First-principles data

Crystal; System; Theory; Remark; Result
NH2/H-terminated Si(100)-(2×1) (one of each per dimer, all NH2 on the same side of the dimer row); "band of the symmetric N-H stretch of NH2 bonded to Si (the higher in wavenumber of 2 such; one mode per cell) at the reacting site after the step N-H* + MoO2Cl2 → N-MoO2Cl* + HCl, 1.2 nm² supercell"; DFT (PBEsol); "not checked against measurements; the product may have lower forms; rough, from few k-points"; in-plane IR intensity per cell (x + y) 14 km/mol
α-cristobalite SiO2(101) with a single-silanol density of 4.9 nm⁻²; band of the torsion of OH bonded to Mo (one mode per cell) at the reacting site after the step O-MoCl4* + H2O → O-MoCl3(OH)* + HCl (earlier: MoCl5 binds at O-H and loses Cl as HCl), 1.6 nm² supercell; rev-vdW-DF2; "not checked against measurements; the product may have lower forms; less sure, as it couples to atoms that were held"; IR intensity per cell from the dynamic dipole normal to the surface 65 km/mol